Simulation summary

At the PBEsol level, Fe1 Ge1 Mn1 in No. 194 (+1% biaxial strain in the (0001) plane) shows a net spin moment of 0.9 Bohr magnetons per atom.
At the PBEsol level, Al2 La1 O6 Ti1 in No. 123 shows a net spin moment of 0.1 Bohr magnetons per atom.
At the PBE level, SbInNi2O6 in R3 (+3% biaxial strain in the (0001) plane, other dimensions held) shows a net spin moment of 0.0 Bohr magnetons per atom.
At the LDA level, Cl1 N1 V1 in No. 65 (at 6 GPa) shows a net spin moment of 0.1 Bohr magnetons per atom.
At the r2SCAN level, F7 Mn1 Nb1 in No. 11 shows a net spin moment of 0.6 Bohr magnetons per atom.
According to PBEsol, B4 Cr4 Fe1 Mn1 in No. 83 (+0.75% uniaxial strain along [001]) has a net spin moment of 0.3 Bohr magnetons per atom.
According to PBE, MnFe2Pd9 in P4/mmm (on the lattice of MnFe2Ni9) has a net spin moment of 1.0 Bohr magnetons per atom.
According to r2SCAN, Co1 Ni1 Ru1 Ti1 in No. 216 has a net spin moment of 0.7 Bohr magnetons per atom.
According to TPSS, Cr2 Ni1 Se4 in No. 227 (remark: doubtful) has a net spin moment of 0.6 Bohr magnetons per atom.
At the mBJ level, Fe2 Hf1 O6 Sr1 in No. 146 (+1% biaxial strain in the (0001) plane) shows a net spin moment of 0.0 Bohr magnetons per atom.
According to PBEsol, Mn1 Ni1 P1 in No. 189 has a net spin moment of 0.7 Bohr magnetons per atom.
At the PBE+D3(BJ) level, ErAuH2F2 in R3m shows a net spin moment of 0.5 Bohr magnetons per atom.
According to PBE, Cd1 Co2 La2 in No. 127 has a net spin moment of 0.2 Bohr magnetons per atom.
At the PBEsol level, a 2D form of Cl1 Fe2 P1 (-0.5% uniaxial strain along a shortest lattice vector) (remark: doubtful: the cells may differ in a second way, such as a distortion that only some of them made, so their differences needn't come from the stated change) shows a net spin moment of 1.1 Bohr magnetons per atom.
According to RPBE, ZrTi3CrN5 in I4mm has a net spin moment of 0.2 Bohr magnetons per atom.
According to PBE, O4 Ti1 V1 in No. 47 (-0.5% biaxial strain in the (001) plane) has a net spin moment of 0.2 Bohr magnetons per atom.